DFT results

TiTa$_2$C$_3$ [P$\bar{3}$m1, no. 164] by r2SCAN => length of lattice vector a 3.130 Å, c 15.29 Å
TcCs$_2$Br$_4$I$_2$ [I4/mmm, no. 139] by r2SCAN => length of lattice vector a 7.945 Å, c 10.51 Å, crystallographic density D$_x$ 4.691 g cm⁻³, average nearest-neighbour interatomic distance 2.862 Å, shortest interatomic distance 2.522 Å
Nb2IrSi2 [C2/m] by r2SCAN => length of lattice vector a 10.04 Å, cell parameter along the b axis 3.790 Å, c 9.168 Å
B$_3$N$_2$As [R32, no. 155] by r²SCAN+D3(BJ) => length of lattice vector a 4.412 Å, c 28.31 Å
TaTiC$_2$ [I4$_1$/amd, no. 141] by r2SCAN => length of lattice vector a 4.400 Å, c 8.799 Å
Cd4Zn3S7 [Imm2], P substituting for S (site 4 of 7), 1 in 14 by r2SCAN => length of lattice vector a 3.991 Å, cell parameter along the b axis 3.941 Å, c 40.50 Å, mean dopant-site bond length (CN = 4) 2.419 Å, ΔV$_{atom}$/V$_{atom}$ 0.044 %
RuB2 [Pmmn], Al substituting for Ru, 1 in 8 by r2SCAN => length of lattice vector a 2.855 Å, cell parameter along the b axis 4.643 Å, c 4.045 Å, mean dopant-site bond length (CN = 8) 2.224 Å, ΔV$_{atom}$/V$_{atom}$ -0.281 %
InAl4N2P3 [R3m] by HSE06 => length of lattice vector a 3.642 Å, c 44.83 Å, crystallographic density D$_x$ 3.324 g cm⁻³, average nearest-neighbour interatomic distance 2.107 Å, shortest interatomic distance 1.871 Å
FePSe [P2$_1$/c, no. 14], Si-for-P substitution, 1 of 12 replaced by r2SCAN => length of lattice vector a 5.729 Å, cell parameter along the b axis 5.700 Å, c 5.778 Å, mean dopant-site bond length (CN = 4) 2.351 Å, ΔV$_{atom}$/V$_{atom}$ 0.280 %
Sc$_5$O$_2$ [P$\bar{1}$, no. 2], Mo-for-Sc substitution (site 3 of 3), 1 of 20 replaced by r2SCAN => length of lattice vector a 5.480 Å, cell parameter along the b axis 6.113 Å, c 7.590 Å, mean dopant-site bond length (CN = 3) 2.267 Å, ΔV$_{atom}$/V$_{atom}$ -1.715 %
Mo$_2$WS$_3$Te$_3$ [Cm, no. 8] by r²SCAN+D3(BJ) => length of lattice vector a 16.32 Å, cell parameter along the b axis 3.350 Å, c 7.628 Å, crystallographic density D$_x$ 7.405 g cm⁻³, average nearest-neighbour interatomic distance 2.515 Å, angle between the a and c axes of the conventional cell 113.2 °
cubic Laves phase Ni$_2$Pr by PBEsol => length of lattice vector a 7.051 Å; vs measured: a = 7.285 Å
V$_3$AsN [Cmcm, no. 63], O-for-N substitution, 1 of 6 replaced by r2SCAN => length of lattice vector a 3.163 Å, cell parameter along the b axis 9.940 Å, c 7.530 Å, mean dopant-site bond length (CN = 6) 2.045 Å, ΔV$_{atom}$/V$_{atom}$ 0.035 %
HgAt$_2$ [P4$_2$/nmc, no. 137], Li-for-Hg substitution, 1 of 8 replaced by r²SCAN+D3(BJ) => length of lattice vector a 4.476 Å, c 12.79 Å, mean dopant-site bond length (CN = 4) 2.825 Å, ΔV$_{atom}$/V$_{atom}$ -2.380 %
Ga2S2Te [I41md] by PBEsol => length of lattice vector a 7.067 Å, c 10.10 Å
tetragonal perovskite strontium hafnate, Ru-for-Hf substitution, 1 of 6 replaced by r2SCAN => length of lattice vector a 5.708 Å, c 8.231 Å, mean dopant-site bond length (CN = 6) 1.999 Å, ΔV$_{atom}$/V$_{atom}$ -1.958 %
ZnIr$_9$V$_2$ [P4/mmm, no. 123], Cr-for-vanadium substitution, 1 of 8 replaced by r2SCAN => length of lattice vector a 3.817 Å, c 11.45 Å, mean dopant-site bond length (CN = 12) 2.670 Å, ΔV$_{atom}$/V$_{atom}$ -0.162 %
HfVO4 [C2/m], P substituting for O (site 1 of 4), 1 in 24 by r2SCAN => length of lattice vector a 13.10 Å, cell parameter along the b axis 3.834 Å, c 6.654 Å, mean dopant-site bond length (CN = 3) 2.404 Å, ΔV$_{atom}$/V$_{atom}$ 2.249 %
delafossite copper gallium oxide, Au-for-Ga substitution, 14.3% Au doping by HSE06 => length of lattice vector a 3.029 Å, c 17.16 Å, mean dopant-site bond length (CN = 6) 2.172 Å, ΔV$_{atom}$/V$_{atom}$ 3.474 %
HfCo$_2$Si$_2$ [I4/mmm, no. 139], In-for-Hf substitution, 1 of 5 replaced by r2SCAN => length of lattice vector a 3.730 Å, c 9.502 Å, mean dopant-site bond length (CN = 16) 2.954 Å, ΔV$_{atom}$/V$_{atom}$ 1.145 %
ZnInBr$_3$ [P1, no. 1], Au-for-Zn substitution (site 1 of 2), 1 of 6 replaced by PBEsol => length of lattice vector a 6.327 Å, cell parameter along the b axis 6.661 Å, c 8.389 Å, mean dopant-site bond length (CN = 4) 2.966 Å, ΔV$_{atom}$/V$_{atom}$ -3.131 %
Al$_3$Sc$_5$N$_8$ [P2/m, no. 10], Ge-for-Al substitution (site 1 of 2), 1 of 6 replaced by r2SCAN => length of lattice vector a 6.134 Å, cell parameter along the b axis 3.072 Å, c 8.712 Å, mean dopant-site bond length (CN = 6) 2.098 Å, ΔV$_{atom}$/V$_{atom}$ 0.082 %
Hg$_2$CuBS$_4$ [I$\bar{4}$, no. 82] by r2SCAN => length of lattice vector a 5.495 Å, c 10.19 Å, crystallographic density D$_x$ 6.519 g cm⁻³, average nearest-neighbour interatomic distance 2.146 Å, shortest interatomic distance 1.943 Å
CsSnBiBr6 [P-31c] by PBEsol => length of lattice vector a 7.517 Å, c 15.73 Å, crystallographic density D$_x$ 4.056 g cm⁻³, average nearest-neighbour interatomic distance 2.957 Å, mean nearest-neighbour (NN) distance of bromine for a coordination number of 2 2.914 Å